Computed values

trigonal BiCoRhO6 (No. 149) by r²SCAN+U -> n(Rh 4d) per atom summed over filled states 6.8, barycentre of the filled part of the Rh 4d band referenced to the Fermi energy -3.95 eV, n(O 2p) per atom summed over filled states 4.8, barycentre of the filled part of the O 2p band referenced to the Fermi energy -3.74 eV
monoclinic Na2AgYF6 (No. 14) by r2SCAN -> n(Ag 4d) per atom summed over filled states 9.9, silver 4d band centre (filled states only, valence band top at zero) -0.97 eV, n(Y 4d) per atom summed over filled states 1.0, yttrium 4d band centre (filled states only, valence band top at zero) -4.16 eV, n(F 2p) per atom summed over filled states 5.7, fluorine 2p band centre (filled states only, valence band top at zero) -3.55 eV
rhombohedral La8P3OTe4 (No. 166) by r²SCAN+rVV10 -> n(O 2p) per atom summed over filled states 4.9, barycentre of the filled part of the O 2p band referenced to the Fermi energy -4.49 eV, n(Te 5s) per atom summed over filled states 1.6, barycentre of the filled part of the Te 5s band referenced to the Fermi energy -11.73 eV, n(Te 5p) per atom summed over filled states 4.4, barycentre of the filled part of the Te 5p band referenced to the Fermi energy -3.41 eV
orthorhombic Sr2Au5Ga3 (No. 72) by r2SCAN -> n(Au 5d) per atom summed over filled states 9.7, barycentre of the filled part of the Au 5d band referenced to the Fermi energy -4.88 eV, n(Ga 4s) per atom summed over filled states 1.5, barycentre of the filled part of the Ga 4s band referenced to the Fermi energy -6.49 eV, n(Ga 4p) per atom summed over filled states 2.6, barycentre of the filled part of the Ga 4p band referenced to the Fermi energy -3.20 eV
monoclinic Fe3Cr2Si3O12 (No. 9) by r²SCAN+U -> n(Fe 3d) per atom summed over filled states 6.2, iron 3d band centre (filled states only, valence band top at zero) -3.37 eV, n(Cr 3d) per atom summed over filled states 4.1, chromium 3d band centre (filled states only, valence band top at zero) -2.68 eV, n(Si 3p) per atom summed over filled states 0.9, silicon 3p band centre (filled states only, valence band top at zero) -5.81 eV
trigonal TlNpSnCl6 (No. 163) by r²SCAN+U -> n(Tl 6s) per atom summed over filled states 2.0, thallium 6s band centre (filled states only, valence band top at zero) -4.21 eV, n(Tl 6p) per atom summed over filled states 0.6, n(Np 6d) per atom summed over filled states 1.6, n(Np 5f) per atom summed over filled states 4.2, neptunium 5f band centre (filled states only, valence band top at zero) -0.31 eV
BaFe4Sb2O12 (I4/m) by r²SCAN+U -> n(Sb 5p) per atom summed over filled states 1.0, antimony 5p band centre (filled states only, valence band top at zero) -4.75 eV, n(O 2p) per atom summed over filled states 5.2, oxygen 2p band centre (filled states only, valence band top at zero) -2.66 eV
tetragonal Rb2CuBrF6 (No. 139) by r2SCAN -> n(F 2p) per atom summed over filled states 5.6, fluorine 2p band centre (filled states only, valence band top at zero) -3.22 eV
trigonal BaMgZnBi2 (No. 156) by r²SCAN+rVV10 -> n(Bi 6p) per atom summed over filled states 4.8, barycentre of the filled part of the Bi 6p band referenced to the Fermi energy -2.10 eV
rhombohedral K2Be2SnF8 (No. 166) by r2SCAN -> n(F 2p) per atom summed over filled states 5.7, fluorine 2p band centre (filled states only, valence band top at zero) -3.13 eV
monoclinic K2GaPuBr6 (No. 14) by r²SCAN+U -> n(K 3p) per atom summed over filled states 6.0, potassium 3p band centre (filled states only, valence band top at zero) -13.12 eV, n(Ga 4s) per atom summed over filled states 1.9, gallium 4s band centre (filled states only, valence band top at zero) -3.15 eV, n(Ga 4p) per atom summed over filled states 0.9, n(Pu 6d) per atom summed over filled states 1.9
monoclinic C15H10BrHgI2N3O (No. 11) by r²SCAN+rVV10 -> n(Hg 5d) per atom summed over filled states 9.9, mercury 5d band centre (filled states only, valence band top at zero) -6.41 eV, n(C 2p) per atom summed over filled states 2.6, carbon 2p band centre (filled states only, valence band top at zero) -5.29 eV, n(O 2p) per atom summed over filled states 4.6, oxygen 2p band centre (filled states only, valence band top at zero) -3.45 eV
monoclinic C8H16O6S4Sn (No. 15) by r²SCAN+rVV10 -> n(Sn 5s) per atom summed over filled states 0.9, tin 5s band centre (filled states only, valence band top at zero) -7.74 eV, n(Sn 5p) per atom summed over filled states 1.3, tin 5p band centre (filled states only, valence band top at zero) -5.43 eV, n(H 1s) per atom summed over filled states 0.6, hydrogen 1s band centre (filled states only, valence band top at zero) -5.38 eV
rhombohedral Rb4PaU3S8 (No. 166) by r²SCAN+rVV10 -> n(U 5f) per atom summed over filled states 3.0, barycentre of the filled part of the U 5f band referenced to the Fermi energy -0.80 eV, n(S 3p) per atom summed over filled states 4.7, barycentre of the filled part of the S 3p band referenced to the Fermi energy -4.00 eV
tetragonal Ti2Cu2In (No. 127) by r2SCAN -> n(In 5p) per atom summed over filled states 2.7, barycentre of the filled part of the In 5p band referenced to the Fermi energy -3.19 eV
Ce4Ni6Al23 (C2/m) by r2SCAN -> n(Ce 5d) per atom summed over filled states 2.8, barycentre of the filled part of the Ce 5d band referenced to the Fermi energy -2.54 eV, n(Ce 4f) per atom summed over filled states 1.1, barycentre of the filled part of the Ce 4f band referenced to the Fermi energy -0.42 eV, n(Ni 3d) per atom summed over filled states 8.9, barycentre of the filled part of the Ni 3d band referenced to the Fermi energy -2.70 eV
monoclinic C3H8O6P2Zn (No. 14) by r²SCAN+rVV10 -> n(P 3p) per atom summed over filled states 1.3, phosphorus 3p band centre (filled states only, valence band top at zero) -5.19 eV, n(O 2p) per atom summed over filled states 5.1, oxygen 2p band centre (filled states only, valence band top at zero) -2.92 eV
orthorhombic Mn5PdPt4 (No. 47) by r2SCAN -> n(Mn 3d) per atom summed over filled states 5.5, barycentre of the filled part of the Mn 3d band referenced to the Fermi energy -3.82 eV, n(Pd 4d) per atom summed over filled states 9.4, barycentre of the filled part of the Pd 4d band referenced to the Fermi energy -3.75 eV, n(Pt 5d) per atom summed over filled states 9.1, barycentre of the filled part of the Pt 5d band referenced to the Fermi energy -4.04 eV
monoclinic Na3IrCl6 (No. 14) by r2SCAN -> n(Ir 5d) per atom summed over filled states 7.4, iridium 5d band centre (filled states only, valence band top at zero) -2.19 eV, n(Cl 3p) per atom summed over filled states 5.5, chlorine 3p band centre (filled states only, valence band top at zero) -3.08 eV
W2MoCr (P4/mmm) by r2SCAN -> n(W 5d) per atom summed over filled states 4.8, barycentre of the filled part of the W 5d band referenced to the Fermi energy -3.06 eV, n(Mo 4d) per atom summed over filled states 5.3, barycentre of the filled part of the Mo 4d band referenced to the Fermi energy -3.02 eV, n(Cr 3d) per atom summed over filled states 5.2, barycentre of the filled part of the Cr 3d band referenced to the Fermi energy -2.27 eV
monoclinic NaNpSn2I8 (No. 10) by r²SCAN+U -> n(I 5p) per atom summed over filled states 5.3, iodine 5p band centre (filled states only, valence band top at zero) -1.95 eV
triclinic C8H18BBr2NO2 (No. 2) by r²SCAN+rVV10 -> n(C 2p) per atom summed over filled states 3.0, carbon 2p band centre (filled states only, valence band top at zero) -4.41 eV, n(H 1s) per atom summed over filled states 0.7, hydrogen 1s band centre (filled states only, valence band top at zero) -4.70 eV, n(B 2p) per atom summed over filled states 1.6, boron 2p band centre (filled states only, valence band top at zero) -3.98 eV
monoclinic K2PuBr6 (No. 12) by r²SCAN+U -> n(K 3p) per atom summed over filled states 6.0, potassium 3p band centre (filled states only, valence band top at zero) -12.18 eV, n(Pu 6d) per atom summed over filled states 2.3, n(Pu 5f) per atom summed over filled states 4.9, plutonium 5f band centre (filled states only, valence band top at zero) -1.61 eV, n(Br 4p) per atom summed over filled states 5.4
triclinic C15H11NO4S (No. 2) by r²SCAN+rVV10 -> n(N 2p) per atom summed over filled states 4.3, nitrogen 2p band centre (filled states only, valence band top at zero) -4.68 eV, n(S 3p) per atom summed over filled states 1.6, sulfur 3p band centre (filled states only, valence band top at zero) -7.12 eV